Computed values

* HfSiO4 in I41/amd, Fe on Si's site: DD-RSH-CAM (remark: a charge may not be stable; a further charge may be stable; the carriers may be the host's own; this method missed its lab check) lowest stable defect charge state -4 e
* t-ZrO2, C interstitial: HSE06 (remark: a lower state may be missing; a further charge may be stable; this method missed its lab check) lowest stable defect charge state -2 e